First-principles data

YNiRhGe2 (space group P4/nmm, No. 129) / DFT-HSE06 / calculated VBM–CBM gap: 0.00 eV
Cs2PdHg2H4 (space group I4/mmm) / r²SCAN shifted to the HSE06 gap / ordinary index no at 589 nm (E ⊥ c): 2.26 / refractive index nc at 589 nm: 1.15
YScRu (space group I4mm) / DFT-r2SCAN / Y-4d N(EF) per eV per Y atom: 0.42 / Sc-3d N(EF) per eV per Sc atom: 0.26 / Ru-4d N(EF) per eV per Ru atom: 0.18
Cs2HgTeBr6 (space group Fm-3m, No. 225) / r²SCAN+rVV10 / L* (CIELAB colour): 63 / CIELAB a*: 39 / b* value: 18 / CIELAB chroma C*: 43
CuRhF5 (space group C2/c, No. 15) / r²SCAN+U+rVV10 / atomic volume: 12.3 Å^3/atom
TeSe (space group P1) / GW (G₀W₀@r²SCAN) / calculated smallest direct band-gap energy Eg,dir: 1.02 eV / QP weight at the VBM: 0.74 / QP weight at the CBM: 0.75 / calculated electronic band gap Eg with SOC included: 0.83 eV / calculated minimum direct band gap with spin-orbit coupling: 0.87 eV [measured: Se0.5Te0.5 (alloy, P3121): optical gap = 0.75 eV (approximate, nominal composition, optical absorption)]
Cr2Mn2Fe2GeSi (space group P-4m2, No. 115) / DFT-r2SCAN / calculated VBM–CBM gap: 0.00 eV
MgInTiS4 (space group Imma, No. 74) / DFT-r2SCAN / electron m* (∥ a): 0.50 m_0 / me* along b: 1.5 m_0 / effective mass of electrons along the crystallographic c axis: 1.7 m_0
Fe7Co (space group C2/m, No. 12) / DFT-r2SCAN / atomic volume: 11.6 Å^3/atom
K4BaPu3O12 (space group Im-3m, No. 229) / DFT-HSE06 / calculated smallest direct band-gap energy Eg,dir: 2.21 eV
RbSb2Se4 (space group P-1, No. 2) / r²SCAN+rVV10 / elastic stiffness constant C45: -2.9 GPa / elastic stiffness constant C46: 4.8 GPa / elastic stiffness constant C56: -2.6 GPa
Ho2Ni3Si5 (space group Ibam, No. 72) / DFT-r2SCAN / free-carrier plasma energy without interband screening: 3.38 eV / unscreened plasma energy (minimum over polarisation directions): 2.71 eV / lowest-energy plasmon: 18.23 eV / solar absorptivity of the opaque material: 45 % / VLT (10 nm film): 25 % / spectral width of the hyperbolic regime: 0.00 eV